Calculated properties

With r²SCAN, we obtain for Zn migration by the interstitial mechanism in CaF2 (Fm-3m) (path: the lowest for long-range travel, charge 0) (remark: an unconfirmed saddle; it may have changed its form; not checked against measurements) a migration energy at +2% biaxial strain in the (001) plane for the most favorable orientation of 0.923 eV and an Em under [110] uniaxial stress at +1% strain (most favourable orientation) of 0.989 eV.